DFT results

crystal  system  method  normal stress at 0% strain [GPa]  normal stress at 3% strain [GPa]  normal stress at 6% strain [GPa]  normal stress at 9% strain [GPa]  normal stress at 12% strain [GPa]  normal stress at 15% strain [GPa]
a perfect crystal of bcc Mo  pulled normal to (114) at 0 K with the lateral lattice held and no shear, in its smallest cell, which allows no slip, tension positive  RPBE  -0.2  11.2  20.2  27.0  32.0  35.1